First-principles data

According to BEEF-vdW, TiFe₂Ga (P4/mmm) has a density of electronic states g(E) within roughly 0.2 eV on either side of the Fermi level of 0.922 states/eV per atom, a mean Fermi velocity ⟨v_F⟩ of 2.175 10⁵ m/s, an electron spin polarization in an energy window around E_F of -63.30 %, a largest local spin magnetic moment μ_spin of 0.533 μB, a magnetocrystalline anisotropy energy (MAE, easy axis positive) of -0.001 meV atom⁻¹ and a magnetocrystalline anisotropy energy density (positive for an easy axis) of -0.015 MJ/m³.

According to PET-OMat-S (machine-learned potential), NbW₅Mo₆ (Immm) has a lowest optical phonon frequency at Γ (imaginary shown as negative) of 115.3 cm⁻¹.